DFT results

[r2SCAN+D3(BJ)] In2Ga4Te3S3 in Cm, 2D sheet, layer count 1: mean NN distance = 2.483 Å, thickness d from the bottommost to the topmost atom = 5.578 Å, a = 3.931 Å, unit-cell parameter b = 22.61 Å
[vdW-DF2] ordered CsCuCdSe0.5S1.5 in Cm: electron effective mass = 0.32 m0
[GGA-PBEsol] Zr5NbC5 in C2/m, (100) slab, 9.8 Å thick: surface energy γ = 3.75 J/m2
[r²SCAN] CaSn2 in R-3m, (11-20) surface, 8.8 Å film: surface energy γ = 0.81 J/m2
[LC-ωPBE] Na2CdPbO4 in P2/m, neutral Na vacancy (site 2 of 2), 32-atom cell: calculated largest spacing between adjacent energy levels near the Fermi level = 3.044 eV, calculated energy gap between occupied and unoccupied states = 0.286 eV, net μ_spin per cell = 1 μ_B, highest spin moment of any atom = 0.158 μ_B
[rev-vdW-DF2] TaWMo2Se8 in P-6m2, Bi substitutional on Mo, 1 out of 6: substitutional energy = 4.18 eV
[r2SCAN+D3(BJ)-ATM] Ti3Ta2Nb2Ru7 in Pm, neutral Ta vacancy defect (site 1 of 2), supercell size: 28 atoms, reference: pure elements: defect formation enthalpy ΔHf = 2.35 eV
[PET-MAD-S 1.6 (machine-learned potential)] TaMo7 in R-3m, vanadium substitutional on Mo (site 2 of 4), 1 out of 28: substitutional energy = -0.42 eV
[r²SCAN] MoAl4 in I4/m, (100) slab, 6.5 Å thick: mean NN distance = 2.676 Å, extent of the slab's atomic coordinates along the surface normal = 5.991 Å, shortest nearest-neighbor distance = 2.622 Å
[r²SCAN] Ta2Ni3Ge in P6_3/mmc, (10-10) slab, 8.4 Å thick: mean NN distance = 2.459 Å, extent of the slab's atomic coordinates along the surface normal = 6.962 Å, shortest nearest-neighbor distance = 2.283 Å
[r²SCAN] ZrCrB in P4/nmm, (001) slab, 20.1 Å thick: workfunction = 3.62 eV
[r²SCAN] Co2Ge in P4/nmm, (001) surface, 17.5 Å film: workfunction = 4.53 eV
[WC] BaMg2LaCo in P4/mmm, neutral Mg vacancy defect, supercell size: 30 atoms, reference: pure elements (remark: doubtful: it includes the strain energy of another functional's geometry): defect formation enthalpy ΔHf = 1.70 eV
[r²SCAN] La2GeMoO8 in I-4, neutral O vacancy defect (next to 1 Ge), 24 atoms/cell: mean radial shift ⟨Δr⟩ of the defect's first neighbours (negative if inward) = -0.108 Å, largest displacement of a host atom = 0.396 Å
[r²SCAN] TiMo2VS8 in P3m1, Se substitutional on S (site 2 of 8), 1 out of 24 (remark: doubtful: it includes the strain energy of another functional's geometry): substitutional energy = 0.42 eV
[HSE] Pb2FeTaO6 in I4/m, (100) slab, 11.2 Å thick (remark: not the ground state; doubtful: the cells may differ in a second way, such as a distortion that only some of them made, so their differences needn't come from the stated change): surface energy γ = 0.91 J/m2
[mBEEF] Ca4TeSF4 in Cmmm: atomic volume = 18.8 Å³/atom
[r²SCAN] ordered Mg0.8Zn0.2Y in P4/mmm, (110) slab, 10.3 Å thick: workfunction = 3.59 eV
[HSE] CsAg3Br6 in P1, neutral Ag interstitial, 30 atoms/cell (remark: doubtful: a missing or small moment may come from starting with too little spin, or none): calculated energy gap between occupied and unoccupied states = 0.000 eV
[r²SCAN] zinc-blende MgSe in F-43m, Ti substituting for Mg, 1 in 27: net μ_spin per cell = 2 μ_B, highest spin moment of any atom = 1.631 μ_B
[GGA-PBEsol] Zr5Pb3P in P6_3/mcm, neutral Zr vacancy defect (17-fold site), supercell size: 36 atoms, reference: pure elements: defect formation enthalpy ΔHf = 2.68 eV
[r²SCAN] HfCo2B2 in I4/mmm, (100) surface, 6.8 Å film: surface energy γ = 3.51 J/m2
[rev-vdW-DF2] 1T-PtSe2 in P-3m1, Pb substitutional on Pt, 1 out of 9 (remark: doubtful: it relaxed to a cell whose proportions differ from the given one's by over 8%): near-Fermi-level density of states (DOS, window half-width ≈ 0.4 eV) = 0.332 states/eV per atom
[GGA-PBEsol] ScVB4 in P6/mmm, (11-20) slab, 6.0 Å thick: surface energy γ = 3.64 J/m2